We ran DFT-PBEsol on Ba5ZnIn2 (Pbam, orthorhombic) and found that its electronic DOS in a window of about ±0.4 eV centered on the Fermi energy is 0.985 states/eV per atom, its GH is 10.84 GPa, its E_VRH is 27.34 GPa, its Poisson's ratio (Voigt–Reuss–Hill average) is 0.261, its longitudinal sound velocity vl (polycrystalline) is 2.526 km s⁻¹ and its transverse sound velocity vt of the polycrystalline aggregate is 1.436 km s⁻¹.
We ran DFT (LDA) on HfGe2BiO8 (I-4m2) and found that its electronic DOS in a window of about ±0.4 eV centered on the Fermi energy is 0.142 states/eV per atom.
When a neutral Cu_Pd center in PdAu6Cu (P4/mmm, tetragonal) (32-atom supercell) is calculated with HSEsol, the electronic DOS in a window of about ±0.4 eV centered on the Fermi energy is 0.245 states/eV per atom.
When Ti6Mo3WRh2 (I4mm, tetragonal) is calculated with MS2, the electronic DOS in a window of about ±0.4 eV centered on the Fermi energy is 1.008 states/eV per atom.